DFT results

According to ωB97M-V/SMD//B3LYP-D4 with no outer waters, aqueous [WO2F(OH)3]³⁻ (distorted octahedral, doublet) has a WBO(W–F) of 0.34, a minimum W=O Wiberg bond order of 1.23, a highest Wiberg bond index between tungsten and an oxo oxygen of 1.43, a min. W–O(hydroxo) Wiberg bond order (WBO) of 0.41 and a largest Wiberg index between tungsten and any coordinated OH⁻ of 0.53.